DFT (PBEsol) predicts that wurtzite ZnO alloyed with Cd at 8.33% of the cation sites ((0001)-oriented film at -3% biaxial strain, single Zn44Cd4O48 special quasirandom structure) (remark: not checked against measurements; the gap is narrow, which makes responses unsure) has a longitudinal wave velocity along the c axis at constant electric displacement of 6.74 km/s.
r2SCAN meta-GGA gives wurtzite ZnO with Ca on 25% of the cation sites ((0001) film at +2% biaxial strain, one quasi-random Zn36Ca12O48 cell) (remark: not checked against measurements) a longitudinal wave velocity along the c axis at constant electric displacement of 5.82 km/s.
HSE06 hybrid DFT gives wurtzite GaN with 37.5% Zn and 12.5% Mo on the cation sublattice (fully relaxed, single Ga24Zn18Mo6N48 SQS) (remark: not checked against measurements; only r2SCAN+rVV10 found the lowest electronic state) a longitudinal wave velocity along the c axis at constant electric displacement of 6.39 km/s.